Task: estimate the r2SCAN meta-GGA result for NiGa$_{14}$AlO$_{24}$ (P1).
Answer: shear modulus G 80 GPa and Young's modulus 209 GPa

Q: What does r2SCAN meta-GGA give for ordered Hg$_{0.8}$Cd$_{0.2}$Se (I$\bar{4}$)?
A: The shear modulus G is 14 GPa and the Young's modulus is 38 GPa.

Q: What does r2SCAN meta-GGA give for LiTa11Si24 (C2)?
A: The shear modulus G is 142 GPa and the Young's modulus is 339 GPa.

Task: estimate the r2SCAN meta-GGA result for MgIn2N2 (R-3m).
Answer: shear modulus G 63 GPa and Young's modulus 160 GPa